Calculated properties

| Formula | Space group | System | Method | Remark | Result |
|---|---|---|---|---|---|
| Mn5O8 | C2/m, no. 12 | (100) surface, Mn-terminated, with 4 O beneath | r2SCAN+U | - | calculated surface gap 1.53 eV |
| ReEuBa2O6 | Fm-3m, no. 225 | (111) surface, Ba-terminated, with 3 O beneath and, on the other side, Eu-terminated, with Ba beneath | r2SCAN meta-GGA | - | mean specific surface energy 1.03 J/m^2; mean tensile surface stress averaged over in-plane directions 2.0 N/m |
| monoclinic ZrO2 | P2_1/c, no. 14 | (Ge_Zr–N_O) defect complex | HSE06 hybrid DFT | the host may rearrange around N_O(+3) | binding energy Eb (energy cost of separating the pair) for Ge_Zr⁰ + N_O³⁺ -> (Ge_Zr–N_O)³⁺ 2.25 eV |
| BaCa2Ir | Cmcm | - | r2SCAN+rVV10 | - | mean atomic volume 32.7 Å³ per atom |
| (SbxY1−x)2S3 (x = 0.9375) | Pnma, no. 62 | substitutionally disordered alloy | HSE06 hybrid DFT | - | calculated electronic band gap 1.91 eV |
| Bi3SbS6 | P2_1/m, no. 11 | (10-2) surface, S-terminated, with SbS beneath, from the bulk band edges | r2SCAN+rVV10 | - | E_vac − E_VBM 5.82 eV |
| romarchite (SnO) | - | (N_O–Na_Sn) defect complex | HSE06 hybrid DFT | - | binding energy Eb (energy cost of separating the pair) for Fermi level at the valence band maximum -0.77 eV; binding energy Eb (energy cost of separating the pair) for Fermi level in the middle of the gap -0.77 eV; binding energy Eb (energy cost of separating the pair) for Fermi level at the conduction band minimum -0.77 eV; binding energy Eb (energy cost of separating the pair) for neutral defects -0.77 eV |
| In2Ba4Te2S5 | P4/mbm, no. 127 | (001) surface, terminated by half a plane of Te, with In beneath, from the bulk band edges | r2SCAN+rVV10 | - | E_vac − E_VBM 6.25 eV |